Calculated properties

crystal & space group & system & theory & mean atomic volume [Å^3/atom] \\
\hline
C$_5$Si$_2$Ta$_2$Ti & P3m1, No. 156 & at 20 GPa & PBEsol & 11.3 \\